{"formula": "amorphous Ga-Zn oxide (Ga:Zn = 5:1)", "case": "Ga atom (with a share of the trapped electrons; neighbours O at 1.85, 1.91 and 1.97 Å; nearest metal Zn at 2.51 Å; 4.21 Å from the defect) at interstitial H (charge -1; as a hydroxyl; nearest metals Ga at 2.4 Å, Ga at 2.6 Å, Zn at 2.6 Å, Ga at 2.7 Å and Zn at 2.9 Å)", "xc": "HSE06 on r²SCAN geometries", "remark": "such values missed their lab check; a learned potential made the glass; metals trap two of the electrons; includes a lasting rearrangement of the glass", "C_Q(⁷¹Ga) [MHz]": -28.7, "asymmetry parameter η of the electric field gradient tensor": 0.50}
{"formula": "In-Ga-Zn oxide (amorphous, 3:2:1 metal atomic ratio)", "case": "Ga atom (neighbours O at 1.85, 1.87, 1.88 and 2.24 Å; H at 1.71 Å; nearest metal In at 3.02 Å; 1.71 Å from the defect) at an O vacancy holding two H (charge 0; as two H on metals; the missing O was bonded to 1 In and 2 Ga; nearest metals Ga at 2.1 Å, In at 2.1 Å, Ga at 2.4 Å, Ga at 3.2 Å and In at 3.7 Å)", "xc": "HSE06 on r²SCAN geometries", "remark": "such values missed their lab check; a learned potential made the glass", "C_Q(⁷¹Ga) [MHz]": -5.6, "asymmetry parameter η of the electric field gradient tensor": 0.67}
{"formula": "non-crystalline In-Ga oxide of metal composition In:Ga = 1:5", "case": "Ga atom (bonded to 4 O; to 5 O without the defect; 2.59 Å from the defect) at interstitial H (charge -1; as a hydroxyl; nearest metals Ga at 2.3 Å, Ga at 2.5 Å, Ga at 2.6 Å, Ga at 2.7 Å and Ga at 2.7 Å)", "xc": "r2SCAN meta-GGA", "remark": "such values missed their lab check; a learned potential made the glass; metals trap two of the electrons, and in HSE06 such forms are almost never as stable as charge +1; includes a lasting rearrangement of the glass", "C_Q(⁷¹Ga) [MHz]": -14.6, "asymmetry parameter η of the electric field gradient tensor": 0.69}
{"formula": "amorphous Ga-Zn oxide (Ga:Zn = 2:1)", "case": "Ga atom (bonded to 4 O; 3.81 Å from the defect) at interstitial H (charge +1; as a hydroxyl; nearest metals Ga at 2.3 Å, Ga at 2.4 Å, Ga at 2.6 Å, Zn at 2.6 Å and Zn at 3.0 Å)", "xc": "HSE06 on r²SCAN geometries", "remark": "such values missed their lab check; a learned potential made the glass", "C_Q(⁷¹Ga) [MHz]": 20.0}
{"formula": "non-crystalline In-Ga oxide of metal composition In:Ga = 1:2", "case": "Ga atom (bonded to 4 O; 3.92 Å from the defect) at interstitial H (charge -1; as H on metal; nearest metals In at 1.7 Å, In at 2.3 Å, Ga at 3.0 Å, In at 3.1 Å and Ga at 3.1 Å)", "xc": "HSE06 on r²SCAN geometries", "remark": "such values missed their lab check; a learned potential made the glass; usually not the lowest form at this charge; the sign means little, as η is near 1", "C_Q(⁷¹Ga) [MHz]": 18.5}
{"formula": "In-Ga-Zn oxide (amorphous, 3:1:1 metal atomic ratio)", "case": "Ga atom (bonded to 4 O; 3.98 Å from the defect) at an O vacancy (charge +2; the missing O was bonded to 4 In; nearest metals In at 2.2 Å, In at 2.6 Å, In at 2.7 Å, In at 3.1 Å and In at 3.6 Å)", "xc": "LAK on r²SCAN geometries", "remark": "such values missed their lab check; a learned potential made the glass", "C_Q(⁷¹Ga) [MHz]": -23.1}
{"formula": "amorphous In-Ga-Zn oxide (In:Ga:Zn = 2:3:1)", "case": "Ga atom (bonded to 5 O; to 4 O without the defect; 3.22 Å from the defect) at interstitial H (charge -1; as H on metal; nearest metals In at 1.8 Å, Ga at 1.9 Å, In at 2.5 Å, Zn at 2.6 Å and In at 3.2 Å)", "xc": "LAK on r²SCAN geometries", "remark": "such values missed their lab check; a learned potential made the glass; usually not the lowest form at this charge", "C_Q(⁷¹Ga) [MHz]": 11.3}
{"formula": "a-Ga2O3", "case": "Ga atom (neighbours O at 1.86, 1.95, 1.97 and 2.09 Å; H at 1.65 Å; nearest metal Ga at 2.95 Å; 1.65 Å from the defect) at an O vacancy holding one H (charge +1; as H on metal; the missing O was bonded to 3 Ga; nearest metals Ga at 1.9 Å, Ga at 2.1 Å, Ga at 2.1 Å, Ga at 3.0 Å and Ga at 3.2 Å)", "xc": "HSE06 on r²SCAN geometries", "remark": "such values missed their lab check; a learned potential made the glass", "C_Q(⁷¹Ga) [MHz]": -15.7, "asymmetry parameter η of the electric field gradient tensor": 0.31}
{"formula": "amorphous InGaZnO4 cooled from the melt at 3 K/ps", "case": "Ga atom (bonded to 5 O; to 4 O without the defect; 3.65 Å from the defect) at an O vacancy with one H 3.7 Å away (charge -1; as H on metal; the missing O was bonded to 1 In, 1 Ga and 2 Zn; the metals nearest to the vacant site are Ga at 1.2 Å, Ga at 1.7 Å, Ga at 2.8 Å, Zn at 3.0 Å and In at 3.3 Å)", "xc": "r2SCAN meta-GGA", "remark": "such values missed their lab check; a learned potential made the glass; it may ionize in a larger cell; metals trap two of the electrons, and in HSE06 such forms are almost never as stable as charge +1", "C_Q(⁷¹Ga) [MHz]": 17.8, "asymmetry parameter η of the electric field gradient tensor": 0.53}
{"formula": "non-crystalline Ga-Zn oxide of metal composition Ga:Zn = 1:1", "case": "Ga atom (bonded to 4 O at 1.82 to 1.88 Å) (the highest in coupling of 3 such), defect-free, melt-quenched sample 5", "xc": "r²SCAN with semicore states", "remark": "such values missed their lab check; a learned potential made the glass", "C_Q(⁷¹Ga) [MHz]": 10.4}
{"formula": "non-crystalline In-Ga oxide of metal composition In:Ga = 2:1", "case": "Ga atom (bonded to 4 O at 1.81 to 1.89 Å), defect-free, melt-quenched sample 8", "xc": "r²SCAN with semicore states", "remark": "such values missed their lab check; a learned potential made the glass", "C_Q(⁷¹Ga) [MHz]": 23.9}
{"formula": "non-crystalline In-Ga oxide of metal composition In:Ga = 1:1", "case": "Ga atom (bonded to 5 O at 1.87 to 2.11 Å), defect-free, melt-quenched sample 7", "xc": "r²SCAN with semicore states", "remark": "such values missed their lab check; a learned potential made the glass", "C_Q(⁷¹Ga) [MHz]": -30.0}